## cyclo[C(CCH)CCHCHCH] adsorbed on Rh(211) precovered with 15.0 O per nm², 1.07 nm² cell
rev-vdW-DF2 results
remark: this method missed its lab check on clean surfaces; the surface itself rearranges; the search may have missed a lower arrangement of the layer
E_form using CH4 gas and H2 gas as references: 11.01 eV
shift in adsorption energy vs. the clean surface (positive if weaker): 4.58 eV

## SiH2I adsorbate on delta-Ni2Si(100) indexed with b < a < c, Ni termination, precovered with I at 5.7 nm⁻², 1.05 nm² cell
r2SCAN+rVV10//rev-vdW-DF2 results
remark: the same calculation in rev-vdW-DF2 missed its lab check on clean surfaces; an adsorbed state may be short-lived
formation energy taking SiH4(g), HI(g) and H2(g) as reference states: -1.72 eV